PdBr₄Cl₂ [Ibam] | the learned potential PET-MAD, at its own relaxed structure and not DFT's | volume per atom (ML potential) 40.22 Å3/atom